Simulation summary

* LiCa$_7$Te$_8$F$_{48}$ (110) surface [I4mm]: DFT-r2SCAN γ$_{surf}$ 0.20 J/m2
* Cs2TeI6 [Fm-3m], (111) surface: DFT-r2SCAN γ$_{surf}$ 0.07 J/m2